Computed values

Compound; Symmetry; Functional; p-type doping limit above the G0W0 VBM [eV]; n-type doping limit below the G0W0 CBM [eV]
YSc3O6; P21/m; r2SCAN for the defects, against the other code's G0W0 band edges; 1.25; -0.61
InB3O6; C2; r2SCAN for the defects, against the other code's G0W0 band edges; 1.85; -0.03
SrAl4O7; C2/c; r2SCAN for the defects, against the other code's G0W0 band edges; 1.49; -0.14
Zn2Ge3O8; P4_332; r2SCAN for the defects, against the other code's G0W0 band edges; 2.92; -0.14
SbO(AsO4); P2_12_12_1; r2SCAN for the defects, against the other code's G0W0 band edges; 2.00; -0.86
Sc3AlO6; R-3; r2SCAN for the defects, against the other code's G0W0 band edges; 1.47; 0.76
cristobalite-type BAsO4; -; r2SCAN for the defects, against the other code's G0W0 band edges; 2.61; 1.84
akimotoite (MgSiO3); R-3; r2SCAN for the defects, against the other code's G0W0 band edges; 2.36; 3.19